Simulation summary

Formula & Case & Theory & Remark & Rigid-band optical effective mass of the undoped host along the a axis at the same electron density [m0] & b-axis optical effective mass of the pure host with the Fermi level rigidly shifted to give the same electron density [m0] & Optical mass m*_opt normal to the ab plane (undoped host, rigid bands, same electron concentration) [m0] \\
\hline
Nb-doped β-Ga2O3 (C2/m, 8.33% of Ga sites substituted, 3.2×10²¹ cm⁻³) & r2SCAN cell dimensions of the dopant-free crystal, periodic neutral dopants on 6-coordinate sites with O ligands, local point group m, spin-orbit effects excluded & TASK on r2SCAN geometries & the same calculation in HSE06 missed its lab check; dopant states pin the Fermi level, so the carrier count is an estimate & 0.338 & 0.328 & 0.320 \\
Si-doped β-Ga2O3 (C2/m, 8.33% of Ga sites substituted, 3.2×10²¹ cm⁻³) & dopants: neutral and periodic, site neighbors: 4 O, lattice: undoped r2SCAN, SOC: off & TASK on r2SCAN geometries & the same calculation in HSE06 missed its lab check & 0.648 & 0.576 & 0.571 \\